Calculations on the breaking of the Y-O bond by HCl(aq) in yttrium silicate modeled as the cluster Y(OH)$_2$(H$_2$O)-OSi(OH)$_3$ (3 further explicit waters, etchant at 1 mol/L, its parts already together, a path on which the metal first binds the new group) with ωB97M-V/C-PCM//B3LYP-D4 (remark: this method missed its lab check; the metal has fewer neighbors than in many solids, so may react far more easily than its film; the metal may hold too few waters; ωB97M-V's barriers on metals are below measured ones; forms with a further bridge, which can be much lower, were left out) yield a Δ‡G at 25 °C (greatest increase from the reactants or any preceding local minimum) of 36.7 kJ mol⁻¹ and a base-10 logarithm of the per-bond Eyring rate in s⁻¹ at 25 °C and a pre-associated etchant concentration of 1 mol L⁻¹ of 6.4.
With PBE0-D3(BJ)/SMD//B3LYP-D4, we obtain for the aqueous cleavage of the Si-Si bond of Si(OH)-Si at a corner of a ten-atom silicon cage capped with H, as on a (111) face (a cluster model of silicon), by HF$_2$⁻ with NH$_4$⁺ (3 further explicit waters, etchant at 1 mol/L, its parts already together, associative path) (remark: this method missed its lab check) a Δ‡G at 25 °C (greatest increase from the reactants or any preceding local minimum) of 76.1 kJ mol⁻¹ and a base-10 logarithm of the per-bond Eyring rate in s⁻¹ at 25 °C and a pre-associated etchant concentration of 1 mol L⁻¹ of -0.5.